DFT results

| formula | symmetry | method | density of states within about 0.2 eV of the Fermi energy [states/eV per atom] | maximum local spin moment [μB] | maximum on-site orbital magnetic moment (absolute value) [μB] |
|---|---|---|---|---|---|
| TiAuAg | I4mm | optB86b-vdW+SOC | 0.611 | 0.349 | 0.033 |